First-principles data

optB88-vdW gives trigonal HfSn2S5Se (#156) a calculated widest gap near the Fermi level of 0.718 eV and a calculated gap between filled and empty levels of 0.718 eV. DFT-PBEsol predicts that AlInGa4As6 (Cm) has a density of 5.116 g/cm³, a mean distance to the nearest neighbour of 2.461 Å, a lattice constant a of 7.021 Å, a lattice constant b of 12.16 Å, a lattice constant c of 7.021 Å and a β of the conventional cell of 109.6 °.